Simulation summary

r²SCAN run on Ir (Fm-3m, no. 225), strained along the (110) plane normal, no lateral cell relaxation (remark: past the first instability in r2SCAN) finished: interatomic distance for the most elongated Ir–Ir neighbor pair under 12% tensile strain = 3.044 angstrom, interatomic distance for the most elongated Ir–Ir neighbor pair under 15% tensile strain = 3.125 angstrom, interatomic distance for the most elongated Ir–Ir neighbor pair under 18% tensile strain = 3.207 angstrom, interatomic distance for the most elongated Ir–Ir neighbor pair under 21% tensile strain = 3.288 angstrom